We ran r2SCAN on Sc3CuAu2 (space group P4/mmm) and found that its width of the energy range where the principal components of Re ε differ in sign is 0.00 eV and its mean ε2 over 800–2500 nm (interband only, no Drude term) is 21.

We ran r2SCAN on Ni7Ga2Ge2 (space group P-6m2) and found that its width of the energy range where the principal components of Re ε differ in sign is 0.00 eV and its mean ε2 over 800–2500 nm (interband only, no Drude term) is 37.

When Rh3CuIn2 (space group P4/mmm) is calculated with r2SCAN, the width of the energy range where the principal components of Re ε differ in sign is 0.00 eV and the mean ε2 over 800–2500 nm (interband only, no Drude term) is 31.

We ran r2SCAN on Ca2IrCu3Ge4 (space group P-4m2) and found that its width of the energy range where the principal components of Re ε differ in sign is 0.00 eV and its mean ε2 over 800–2500 nm (interband only, no Drude term) is 35.

We ran r2SCAN on CaAgAuAl2 (space group Imm2) and found that its width of the energy range where the principal components of Re ε differ in sign is 0.00 eV and its mean ε2 over 800–2500 nm (interband only, no Drude term) is 25.

We ran r2SCAN on Pt3Ag2Au (space group P-3m1) and found that its width of the energy range where the principal components of Re ε differ in sign is 0.00 eV and its mean ε2 over 800–2500 nm (interband only, no Drude term) is 30.

When SrScAu (space group P4/nmm) is calculated with r2SCAN, the width of the energy range where the principal components of Re ε differ in sign is 0.00 eV and the mean ε2 over 800–2500 nm (interband only, no Drude term) is 21.

When Zr4RhAl (space group I422) is calculated with r2SCAN, the width of the energy range where the principal components of Re ε differ in sign is 0.00 eV and the mean ε2 over 800–2500 nm (interband only, no Drude term) is 62.

We ran r2SCAN+rVV10 on ZnSn2Bi (space group R3m) and found that its width of the energy range where the principal components of Re ε differ in sign is 0.00 eV and its mean ε2 over 800–2500 nm (interband only, no Drude term) is 72.

When IrGa (space group C2/m) is calculated with r2SCAN, the width of the energy range where the principal components of Re ε differ in sign is 0.00 eV and the mean ε2 over 800–2500 nm (interband only, no Drude term) is 24.

We ran r2SCAN on LaCu2GaSi (space group P4/nmm) and found that its width of the energy range where the principal components of Re ε differ in sign is 0.00 eV and its mean ε2 over 800–2500 nm (interband only, no Drude term) is 25.

When La2CuAg3 (space group Fmmm) is calculated with r2SCAN, the width of the energy range where the principal components of Re ε differ in sign is 0.00 eV and the mean ε2 over 800–2500 nm (interband only, no Drude term) is 41.